Computed values

Y8GeSi3Te4 [R-3m] by r2SCAN+rVV10 -> reflectance at a wavelength of 450 nm 33 %, reflectance at a wavelength of 550 nm 35 %, reflectance at a wavelength of 633 nm 39 %, reflectance at a wavelength of 650 nm 39 %
ZnAgSr [Pnma, no. 62] by r2SCAN -> reflectance at a wavelength of 450 nm 70 %, reflectance at a wavelength of 550 nm 68 %, reflectance at a wavelength of 633 nm 65 %, reflectance at a wavelength of 650 nm 65 %
AlZnRh2 [Pmma, no. 51] by r2SCAN -> reflectance at a wavelength of 450 nm 50 %, reflectance at a wavelength of 550 nm 50 %, reflectance at a wavelength of 633 nm 51 %, reflectance at a wavelength of 650 nm 52 %
AuY2Si [P21/m, no. 11] by r2SCAN -> reflectance at a wavelength of 450 nm 43 %, reflectance at a wavelength of 550 nm 48 %, reflectance at a wavelength of 633 nm 49 %, reflectance at a wavelength of 650 nm 48 %
Bi2Au2Ca3 [Cmmm, no. 65] by r2SCAN+rVV10 -> reflectance at a wavelength of 450 nm 40 %, reflectance at a wavelength of 550 nm 52 %, reflectance at a wavelength of 633 nm 56 %, reflectance at a wavelength of 650 nm 56 %
IrRu5Sc6 [Immm, no. 71] by r2SCAN -> reflectance at a wavelength of 450 nm 40 %, reflectance at a wavelength of 550 nm 42 %, reflectance at a wavelength of 633 nm 32 %, reflectance at a wavelength of 650 nm 30 %
SnAg2Y2 [P4/mbm, no. 127] by r2SCAN -> reflectance at a wavelength of 450 nm 54 %, reflectance at a wavelength of 550 nm 54 %, reflectance at a wavelength of 633 nm 53 %, reflectance at a wavelength of 650 nm 52 %
In4Pt2RhBa [R-3m, no. 166] by r2SCAN -> reflectance at a wavelength of 450 nm 38 %, reflectance at a wavelength of 550 nm 50 %, reflectance at a wavelength of 633 nm 56 %, reflectance at a wavelength of 650 nm 58 %